Simulation summary

[DFT-r2SCAN] amorphous In-Zn oxide (In:Zn = 1:5), O atom (bonded to 4 Zn at 1.91 to 2.05 Å), defect-free, quenched sample 4 (remark: such values missed their lab check; a learned potential made the glass): quadrupole coupling C_Q of ¹⁷O = 1.81 MHz, field-gradient asymmetry η = 0.89
[HSE06 on r2SCAN geometries] a-InGaO (In:Ga = 2:1), O atom (bonded to 1 In and 2 Ga; 2.58 Å from the defect) at interstitial H (charge -1; as H on metal; nearest metals In at 1.7 Å, Ga at 2.6 Å, In at 2.8 Å, In at 3.0 Å and In at 3.4 Å) (remark: such values missed their lab check; a learned potential made the glass; usually not the lowest form at this charge; includes a lasting rearrangement of the glass): quadrupole coupling C_Q of ¹⁷O = 5.90 MHz
[LAK on r2SCAN geometries] amorphous In-Ga-Zn-O (In:Ga:Zn = 1:1:4), O atom (bonded to 1 In, 1 Ga and 1 Zn; 2.69 Å from the defect) at an O vacancy holding two H (charge +2; as one H on metal and a hydroxyl; the missing O was bonded to 2 In and 2 Zn; nearest metals In at 1.9 Å, Zn at 2.1 Å, Zn at 2.2 Å, Ga at 3.1 Å and In at 3.2 Å) (remark: such values missed their lab check; a learned potential made the glass): quadrupole coupling C_Q of ¹⁷O = -2.80 MHz
[DFT-r2SCAN] amorphous In-Ga-Zn-O (In:Ga:Zn = 2:1:3), O atom (bonded to 2 In, 1 Ga and 1 Zn at 1.87 to 2.43 Å), non-defective cell, melt-quench realization 6 (remark: such values missed their lab check; a learned potential made the glass): quadrupole coupling C_Q of ¹⁷O = -3.27 MHz, field-gradient asymmetry η = 0.84
[DFT-r2SCAN] amorphous In-Ga-Zn-O (In:Ga:Zn = 1:4:1), O atom (bonded to 1 Ga and 2 Zn; 3.89 Å from the defect) at an O vacancy (charge 0; the missing O was bonded to 1 In, 1 Ga and 1 Zn; nearest metals In at 2.3 Å, Zn at 2.3 Å, Ga at 2.6 Å, Ga at 2.6 Å and Zn at 3.2 Å) (remark: such values missed their lab check; a learned potential made the glass; it may ionize in a larger cell; includes a lasting rearrangement of the glass): quadrupole coupling C_Q of ¹⁷O = -4.40 MHz, field-gradient asymmetry η = 0.60
[LAK on r2SCAN geometries] a-InGaO (In:Ga = 3:1), O atom (bonded to 4 In; 2.52 Å from the defect) at an O vacancy with one H 2.3 Å away (charge -1; as H on metal; the missing O was bonded to 4 In; the metals nearest to the vacant site are Ga at 1.6 Å, In at 2.2 Å, In at 2.3 Å, In at 2.6 Å and In at 3.7 Å) (remark: such values missed their lab check; a learned potential made the glass; it may ionize in a larger cell; metals trap two of the electrons, and in HSE06 such forms are almost never as stable as charge +1): quadrupole coupling C_Q of ¹⁷O = 2.83 MHz
[DFT-r2SCAN] non-crystalline InGaZnO4 formed by cooling at 3 kelvin per picosecond, O atom (bonded to 1 In, 1 Ga and 1 Zn at 1.84 to 2.16 Å), non-defective cell, melt-quench realization 6 (remark: such values missed their lab check; a learned potential made the glass): quadrupole coupling C_Q of ¹⁷O = 5.40 MHz, field-gradient asymmetry η = 0.81
[DFT-r2SCAN] a-GaZnO (Ga:Zn = 1:5), O atom (bonded to 4 Zn; 3.99 Å from the defect) at an O vacancy (charge +2; the missing O was bonded to 4 Zn; nearest metals Zn at 2.3 Å, Zn at 2.4 Å, Zn at 2.6 Å, Zn at 3.3 Å and Zn at 3.4 Å) (remark: such values missed their lab check; a learned potential made the glass): quadrupole coupling C_Q of ¹⁷O = 0.81 MHz, field-gradient asymmetry η = 0.82